DFT results

When La2IrPd (space group #11) is calculated with GGA-PBEsol, the lattice constant a is 5.880 Å, the lattice constant b is 4.358 Å, the lattice constant c is 7.888 Å, the density is 10.08 g/cm³, the mean distance to the nearest neighbour is 2.937 Å and the β of the conventional cell is 110.1 °.